We ran LAK on r2SCAN geometries on an O atom (bonded to 3 Ga at 1.86 to 1.93 Å) in a-GaZnO (Ga:Zn = 5:1) (melt-quench model no. 6, without defects) (remark: such values missed their lab check; a learned potential made the glass) and found that its quadrupole coupling C_Q of ¹⁷O is 5.88 MHz.
We ran HSE06 on r2SCAN geometries on an O atom (bonded to 1 Ga and 2 Zn; to 1 Ga and 3 Zn without the defect; 2.65 Å from the defect) at an O vacancy (charge 0; the missing O was bonded to 3 Ga; nearest metals Ga at 1.4 Å, Ga at 1.7 Å, Ga at 2.4 Å, Zn at 3.4 Å and Zn at 3.7 Å) in a-GaZnO (Ga:Zn = 1:2) (remark: such values missed their lab check; a learned potential made the glass; includes a lasting rearrangement of the glass) and found that its quadrupole coupling C_Q of ¹⁷O is 5.94 MHz.
When an O atom (bonded to 1 Ga and 3 Zn; 3.19 Å from the defect) at interstitial H (charge +1; as a hydroxyl; nearest metals Zn at 2.4 Å, Zn at 2.5 Å, Zn at 2.5 Å, Ga at 3.0 Å and Zn at 3.0 Å) in amorphous Ga-Zn oxide (Ga:Zn = 1:1) is calculated with HSE06 on r2SCAN geometries (remark: such values missed their lab check; a learned potential made the glass), the quadrupole coupling C_Q of ¹⁷O is 1.42 MHz.
When an O atom (bonded to 3 Ga; to 3 Ga and 1 Zn without the defect; 2.04 Å from the defect) at interstitial H (charge +1; as a hydroxyl; nearest metals Ga at 2.3 Å, Zn at 2.5 Å, Zn at 2.5 Å, Ga at 2.9 Å and Ga at 3.1 Å) in a-GaZnO (Ga:Zn = 2:1) is calculated with r²SCAN (remark: such values missed their lab check; a learned potential made the glass), the quadrupole coupling C_Q of ¹⁷O is 4.54 MHz and the field-gradient asymmetry η is 0.59.
When an O atom (bonded to 4 In at 2.11 to 2.14 Å) in amorphous phase of In-Ga-Zn-O with 5:1:3 cation stoichiometry (melt-quench model no. 6, without defects) is calculated with LAK on r2SCAN geometries (remark: such values missed their lab check; a learned potential made the glass), the quadrupole coupling C_Q of ¹⁷O is 1.67 MHz.
We ran HSE06 on r2SCAN geometries on an O atom (of a hydroxyl; neighbours Zn at 1.94 Å (which has 4 O), Zn at 2.08 Å (4 O); H at 0.971 Å; 0.97 Å from the defect) at an O vacancy holding two H (charge +2; as one H on metal and a hydroxyl; the missing O was bonded to 4 In; nearest metals In at 2.2 Å, In at 2.2 Å, In at 2.5 Å, Zn at 3.0 Å and In at 3.1 Å) in amorphous phase of In-Ga-Zn-O with 2:1:3 cation stoichiometry (remark: such values missed their lab check; a learned potential made the glass; includes a lasting rearrangement of the glass) and found that its quadrupole coupling C_Q of ¹⁷O is -6.41 MHz and its field-gradient asymmetry η is 0.26.
When an O atom (bonded to 3 In and 1 Zn at 1.99 to 2.21 Å) in amorphous phase of In-Ga-Zn-O with 3:1:1 cation stoichiometry (melt-quench model no. 7, without defects) is calculated with LAK on r2SCAN geometries (remark: such values missed their lab check; a learned potential made the glass), the quadrupole coupling C_Q of ¹⁷O is -1.62 MHz.
We ran LAK on r2SCAN geometries on an O atom (bonded to 3 In at 2.06 to 2.15 Å) in amorphous In-Zn oxide (In:Zn = 2:1) (defect-free, quenched sample 7) (remark: such values missed their lab check; a learned potential made the glass) and found that its quadrupole coupling C_Q of ¹⁷O is 3.70 MHz.
When an O atom (neighbours Ga at 2.00 Å (which has 4 O), Ga at 2.01 Å (6 O), In at 2.18 Å (5 O), In at 2.22 Å (5 O); 2.34 Å from the defect) at interstitial H (charge -1; as H on metal; nearest metals Ga at 1.8 Å, In at 1.9 Å, Ga at 2.5 Å, Ga at 2.9 Å and Ga at 3.1 Å) in a-InGaO (In:Ga = 2:1) is calculated with LAK on r2SCAN geometries (remark: such values missed their lab check; a learned potential made the glass; usually not the lowest form at this charge), the quadrupole coupling C_Q of ¹⁷O is 1.89 MHz and the field-gradient asymmetry η is 0.48.
When an O atom (bonded to 1 In and 2 Ga; 3.29 Å from the defect) at an O vacancy holding one H (charge -1; as H on metal; the missing O was bonded to 2 Ga and 1 Zn; nearest metals Ga at 1.5 Å, Ga at 1.5 Å, Zn at 2.1 Å, Zn at 3.5 Å and Zn at 3.6 Å) in amorphous phase of In-Ga-Zn-O with 1:4:1 cation stoichiometry is calculated with HSE06 on r2SCAN geometries (remark: such values missed their lab check; a learned potential made the glass; metals trap two of the electrons, and in HSE06 such forms are almost never as stable as charge +1), the quadrupole coupling C_Q of ¹⁷O is 5.84 MHz.
When an O atom (bonded to 1 In and 3 Zn; 3.33 Å from the defect) at an O vacancy (charge +2; the missing O was bonded to 2 In and 1 Ga; nearest metals Ga at 2.0 Å, In at 2.4 Å, In at 2.4 Å, Zn at 3.1 Å and Ga at 3.3 Å) in amorphous phase of In-Ga-Zn-O with 2:1:2 cation stoichiometry is calculated with HSE06 on r2SCAN geometries (remark: such values missed their lab check; a learned potential made the glass), the quadrupole coupling C_Q of ¹⁷O is -2.39 MHz.
When an O atom (bonded to 1 In and 3 Zn at 1.93 to 2.19 Å) in a-InZnO (In:Zn = 1:1) (melt-quench model no. 5, without defects) is calculated with LAK on r2SCAN geometries (remark: such values missed their lab check; a learned potential made the glass), the quadrupole coupling C_Q of ¹⁷O is 2.31 MHz.
When an O atom (bonded to 4 In; 3.76 Å from the defect) at an O vacancy (charge +2; the missing O was bonded to 2 In and 1 Zn; nearest metals Zn at 2.2 Å, In at 2.3 Å, In at 2.9 Å, Ga at 3.0 Å and In at 3.6 Å) in amorphous In-Ga-Zn oxide (In:Ga:Zn = 10:1:1) is calculated with r²SCAN (remark: such values missed their lab check; a learned potential made the glass), the quadrupole coupling C_Q of ¹⁷O is 2.20 MHz and the field-gradient asymmetry η is 0.72.
When an O atom (bonded to 2 In and 1 Zn; 3.86 Å from the defect) at an O vacancy (charge +2; the missing O was bonded to 1 In, 1 Ga and 1 Zn; nearest metals Ga at 2.4 Å, In at 2.5 Å, Zn at 2.6 Å, Ga at 2.8 Å and Zn at 3.3 Å) in reduced-density amorphous InGaZnO4 (ρ = 5.24 g cm⁻³) is calculated with HSE06 on r2SCAN geometries (remark: such values missed their lab check; a learned potential made the glass), the quadrupole coupling C_Q of ¹⁷O is 6.05 MHz.
When an O atom (bonded to 1 In and 2 Ga; 2.10 Å from the defect) at interstitial H (charge +1; as a hydroxyl; nearest metals Zn at 2.3 Å, Ga at 2.6 Å, In at 2.6 Å, In at 2.7 Å and Ga at 2.9 Å) in amorphous phase of In-Ga-Zn-O with 2:3:1 cation stoichiometry is calculated with r²SCAN (remark: such values missed their lab check; a learned potential made the glass), the quadrupole coupling C_Q of ¹⁷O is 5.59 MHz and the field-gradient asymmetry η is 0.40.
We ran LAK on r2SCAN geometries on an O atom (bonded to 3 In and 1 Ga; 3.71 Å from the defect) at interstitial H (charge +1; as a hydroxyl; nearest metals In at 2.6 Å, Ga at 2.6 Å, Ga at 2.7 Å, In at 2.9 Å and In at 2.9 Å) in a-InGaO (In:Ga = 3:1) (remark: such values missed their lab check; a learned potential made the glass) and found that its quadrupole coupling C_Q of ¹⁷O is -2.64 MHz.
We ran r²SCAN on an O atom (bonded to 4 Zn; 3.78 Å from the defect) at interstitial H (charge -1; as a hydroxyl; nearest metals Zn at 2.5 Å, In at 2.5 Å, Zn at 2.6 Å, In at 2.7 Å and Zn at 2.7 Å) in a-InZnO (In:Zn = 1:3) (remark: such values missed their lab check; a learned potential made the glass; it may ionize in a larger cell; metals trap two of the electrons, and in HSE06 such forms are almost never as stable as charge +1) and found that its quadrupole coupling C_Q of ¹⁷O is -1.88 MHz and its field-gradient asymmetry η is 0.80.
We ran HSE06 on r2SCAN geometries on an O atom (bonded to 2 In and 1 Ga; 3.90 Å from the defect) at an O vacancy holding one H (charge +1; as H on metal; the missing O was bonded to 1 Ga and 2 Zn; nearest metals Ga at 1.9 Å, Zn at 1.9 Å, Zn at 2.5 Å, Ga at 3.3 Å and Zn at 3.4 Å) in amorphous phase of In-Ga-Zn-O with 1:1:2 cation stoichiometry (remark: such values missed their lab check; a learned potential made the glass) and found that its quadrupole coupling C_Q of ¹⁷O is 5.39 MHz.
When an O atom (bonded to 3 In and 1 Zn; 2.75 Å from the defect) at interstitial H (charge -1; as H on metal; nearest metals In at 1.9 Å, In at 2.0 Å, In at 2.8 Å, Zn at 3.0 Å and In at 3.2 Å) in a-InZnO (In:Zn = 5:1) is calculated with HSE06 on r2SCAN geometries (remark: such values missed their lab check; a learned potential made the glass; usually not the lowest form at this charge; includes a lasting rearrangement of the glass), the quadrupole coupling C_Q of ¹⁷O is 2.49 MHz.
When an O atom (bonded to 2 Ga and 1 Zn; 3.10 Å from the defect) at interstitial H (charge -1; as H on metal; nearest metals Ga at 1.6 Å, Ga at 2.7 Å, Zn at 2.7 Å, Zn at 3.0 Å and Zn at 3.3 Å) in amorphous phase of In-Ga-Zn-O with 1:2:1 cation stoichiometry is calculated with HSE06 on r2SCAN geometries (remark: such values missed their lab check; a learned potential made the glass; usually not the lowest form at this charge), the quadrupole coupling C_Q of ¹⁷O is 5.27 MHz.
When an O atom (bonded to 2 In, 1 Ga and 1 Zn; 3.49 Å from the defect) at an O vacancy (charge 0; the missing O was bonded to 2 In, 1 Ga and 1 Zn; nearest metals Zn at 1.7 Å, Ga at 2.0 Å, In at 2.4 Å, In at 2.6 Å and Ga at 3.2 Å) in amorphous phase of In-Ga-Zn-O with 4:1:1 cation stoichiometry is calculated with HSE06 on r2SCAN geometries (remark: such values missed their lab check; a learned potential made the glass), the quadrupole coupling C_Q of ¹⁷O is 2.56 MHz.
We ran HSE06 on r2SCAN geometries on an O atom (bonded to 3 In and 1 Ga; 3.98 Å from the defect) at interstitial H (charge -1; as H on metal; nearest metals Ga at 1.8 Å, In at 2.0 Å, In at 2.7 Å, Ga at 3.2 Å and In at 3.4 Å) in a-InGaO (In:Ga = 1:2) (remark: such values missed their lab check; a learned potential made the glass; usually not the lowest form at this charge) and found that its quadrupole coupling C_Q of ¹⁷O is 3.17 MHz.
We ran r²SCAN on an O atom (bonded to 3 Ga; to 1 In and 3 Ga without the defect; 3.65 Å from the defect) at an O vacancy (charge +2; the missing O was bonded to 3 Ga; nearest metals Ga at 1.4 Å, Ga at 2.2 Å, Ga at 2.4 Å, Ga at 3.4 Å and Ga at 3.5 Å) in a-InGaO (In:Ga = 1:5) (remark: such values missed their lab check; a learned potential made the glass; the structure isn't a minimum in HSE06; includes a lasting rearrangement of the glass) and found that its quadrupole coupling C_Q of ¹⁷O is 5.06 MHz and its field-gradient asymmetry η is 0.43.
We ran r2SCAN with semicore states on an O atom (bonded to 3 In at 2.04 to 2.10 Å) in a-InGaO (In:Ga = 1:1) (melt-quench model no. 7, without defects) (remark: such values missed their lab check; a learned potential made the glass) and found that its quadrupole coupling C_Q of ¹⁷O is 5.00 MHz.